Simulation summary

formula  symmetry  case  method  defect donor level below the conduction band edge [eV]  acceptor ionisation energy (EA − EV) [eV]  deepest defect level measured from the nearest band edge [eV]
InGa₂AlO₆  C2/c  native O interstitial  r2SCAN, against HSE06's band edges  2.96  2.75  1.09